First-principles data

ordered W₀.₅Mo₀.₅SO (space group Cmmm) by revTPSS (remark: doubtful: it includes the strain energy of another functional's geometry) => formation energy -1.0 eV per atom
ordered In₀.₄Al₀.₆As (space group I-4m2) by PBEsol => formation energy -0.3 eV per atom
Ta₂SeS₄ (space group C2/m) by vdW-DF-cx => formation energy -1.0 eV per atom
Ag₆AsPO₈ (space group P23) by PBEsol => formation energy -0.8 eV per atom
ZrW₃Te₈ (space group Pm) by PET-OMat-S (machine-learned potential) (remark: doubtful: it includes the strain energy of another functional's geometry) => formation energy -0.2 eV per atom
ordered Ba₀.₅Sr₀.₅TiO₃ (space group Fm-3m) by MACE-MPA-0 (machine-learned potential) => formation energy -3.3 eV per atom
GeSi₅ (space group Imm2) by LDA (remark: doubtful: it includes the strain energy of another functional's geometry) => formation energy 0.0 eV per atom
PtPdSi2 (space group P21/m) by PBEsol => formation energy -0.7 eV per atom